With G0W0@HSE06 (with r2SCAN's spin-orbit coupling added), we obtain for PdBrCl in P2$_{1}$/c (start: HSE06) a lowest direct HSE06+G0W0 bandgap with SOC of 2.71 eV and a smallest vertical gap relative to the band gap E$_{g}$, both from HSE06-based G₀W₀ with spin-orbit effects included of 0.08 eV.